| formula | symmetry | case | functional | remark | result |
|---|---|---|---|---|---|
| dissociation of cyclo[C(CH3)(SiI)CHCHCHCH]* into cyclo[C(CH3)(Si)CHCHCHCH]* and I* on Sc/Si-terminated ScSi(010) (c < a < b setting) | - | - | harmonic transition-state theory on optB88-vdW//rev-vdW-DF2 | the same calculation in rev-vdW-DF2 missed its lab check on barriers | log10 of the forward rate constant in s⁻¹ (200 °C) 12.4; log10 of the forward rate constant in s⁻¹ (300 °C) 12.4; log10 of the forward rate constant in s⁻¹ (400 °C) 12.4; log10 of the backward rate constant in s⁻¹ (300 °C, per site at unit coverages) -9.9 |
| 4H-SiC | P63mc | Cl on C's site next to vanadium (V, which isn't a vacancy) on Si's site, in its lowest form at each charge | r²SCAN | the spin is unsure; not checked against measurements | transition level above valence band (+2/+1) 1.71 eV; pressure coefficient of the transition level's height above the valence band (+2/+1) 8 meV/GPa; pressure coefficient of the transition level's depth below the conduction band (+2/+1) -6 meV/GPa |
| bixbyite indium oxide | Ia-3 | Br replacing O, charge +2, spin 1/2, about C1 symmetry, nucleus: In with 6 O at 2.08 to 2.30 Å, 2.3 Å from the atom with the most spin | r²SCAN on HSE06 geometries | - | quadrupole coupling eQVzz/h of ¹¹⁵In 146 MHz; net spin on the atom (in its Voronoi cell) 0.000 electrons |
| rhombohedral lithium niobate | R3c | Er replacing Nb | r²SCAN | - | distance from the Er atom to its nearest neighbour, O (charge 0) 2.12 Å; displacement of the Er atom from the lattice site (charge 0) 0.10 Å; distance from the Er atom to its nearest neighbour, O (charge -2) 2.13 Å; displacement of the Er atom from the lattice site (charge -2) 0.03 Å |
| fluorinated α-Al2O3(0001), with 15.3 F per nm² | - | ligand transfer F* + AlCl2(CH3) → Cl* + AlFCl(CH3), which hands Cl to a top Al atom (originally bonded to 3 O and 3 F), 1.37 nm² cell | transition-state theory on HSE06-D3(BJ)//r²SCAN+rVV10 | r2SCAN+rVV10 missed its lab check on barriers; a surface atom is also pulled from its site; the products lie above the transition state | log10 of the rate of crossing the barrier in s⁻¹ (from the gas at 1 Torr, per free site, 150 °C) -13.1; log10 of the rate of crossing the barrier in s⁻¹ (from the gas at 1 Torr, per free site, 250 °C) -10.5; log10 of the rate of crossing the barrier in s⁻¹ (from the gas at 1 Torr, per free site, 350 °C) -8.7; log10 of the rate constant of crossing the barrier in s⁻¹ (from the adsorbed state, 150 °C) -6.5; log10 of the rate constant of crossing the barrier in s⁻¹ (from the adsorbed state, 250 °C) -3.0; log10 of the rate constant of crossing the barrier in s⁻¹ (from the adsorbed state, 350 °C) -0.6 |
| hydroxylated (101) face of α-cristobalite SiO2 with 4.9 OH nm⁻² present as single silanols | - | band of the antisymmetric Si-N stretch of N bonded to two C and Si (mixed with the symmetric N-C stretch of CH3 bonded to N; one mode per cell) at the reacting site after the step O-SiMe3* + SiH(NMe2)3 → O-SiH(NMe2)2* + SiMe3(NMe2) (earlier: SiMe3(NMe2) binds at O-H and loses NMe2 as HNMe2), cell covering 1.6 square nanometres | r²SCAN+rVV10 | such values missed their lab check in r2SCAN+rVV10; the product may have lower forms; less sure, as it couples to atoms that were held | harmonic wavenumber 707 cm-1 |
| carbon | Fd-3m | Ge-Be pair (Ge(C)–Be(C)), charge -1, spin 1/2, about C3v symmetry, nucleus: C with 4 C at 1.54 to 1.56 Å, 4.22 Å from the atom with the most spin, mean of 3 alike | HSE06 | - | isotropic ¹³C hyperfine coupling a 7.58 MHz; axial ¹³C hyperfine coupling b (A∥ = a + 2b) 0.61 MHz; net spin on the atom (in its Voronoi cell) 0.004 electrons; net s spin on the atom (in its PAW sphere) 0.001 electrons; net p spin on the atom (in its PAW sphere) 0.002 electrons |
| vanadium aluminum carbide | P63/mmc | interstitial Ti (Ti(i)) diffusion | optB86b-vdW on r²SCAN geometries | not checked against measurements | migration barrier (within the (001) plane) 1.20 eV; upper bound on the migration barrier (in all three dimensions) 3.94 eV; solution energy at the highest saddle (against bulk Ti) 4.67 eV; energy of the true interstitial above the lowest form, where it takes a host atom's site 0.71 eV; migration barrier as a true interstitial, never resting on a host atom's site 0.71 eV |
| bare TiN(100) | - | Si atom (in C3H9Si; bonded to 3 C, and to N of the surface) of the adsorbed product of the step SiMe3(NHSiMe3) → SiMe3* + NHSiMe3*, coverage 0.86 per nm² | r²SCAN ΔSCF on r²SCAN+rVV10 geometries | its lab check passed, but had no case like this; the program warned about the relaxation's electronic state; the product may have lower forms; the hole is probably overscreened in this small cell | core-level Si 2p3/2 binding energy (from the Fermi level, calibrated to one measured line) 101.72 eV |
| one Ca atom on suspended single-layer 1H-WSe2 with a pair of neighbouring V_Se in the upper face | - | - | RPBE on r²SCAN+rVV10 geometries | the same calculation in r2SCAN+rVV10 missed its lab check | binding energy (at its deepest site, against the free atom, positive if bound) 2.40 eV; energy relative to the free atom (at the transition state for passing through) 2.73 eV; energy relative to an adatom on the pristine sheet (at its deepest site) -2.35 eV; energy relative to an adatom on the pristine sheet (at the transition state for passing through) 2.79 eV |
| amorphous In-Ga-Zn oxide (In:Ga:Zn = 5:1:3) | - | O atom (neighbours Zn at 1.98 Å (which has 4 O), In at 2.18 Å (5 O), In at 2.23 Å (6 O), In at 2.29 Å (5 O); 2.73 Å from the defect) at an O vacancy with one H 2.4 Å away (charge 0; as H on metal; the missing O was bonded to 2 In, 1 Ga and 1 Zn; the metals nearest to the vacant site are In at 2.0 Å, In at 2.0 Å, In at 2.6 Å, In at 3.3 Å and Ga at 3.5 Å) | r²SCAN | a learned potential made the glass; the structure isn't a minimum in HSE06; it may ionize in a larger cell; this form is never the stable one in HSE06 | net s spin on the atom (in its PAW sphere) 0.011 electrons; net p spin on the atom (in its PAW sphere) 0.050 electrons |
| O-deficient, Sc-doped monoclinic ZrO2 (P21/c), 12.5% of cation sites holding Sc and 3.12% of O sites empty for charge neutrality | - | epitaxially strained to the (001) plane of the polar phase at -2% biaxial strain, in its own lowest-energy orientation, single Zr28Sc4O62 SQS | GGA-PBEsol | not checked against measurements | mean static permittivity (at fixed strain) 18.8; static permittivity normal to the film (at fixed strain, with its long axis along the film's normal and its twofold axis in the film's plane) 16.7; mean optical permittivity 5.21; lowest principal static permittivity (at fixed strain) 16.4; middle principal static permittivity (at fixed strain) 19.7; highest principal static permittivity (at fixed strain) 20.3 |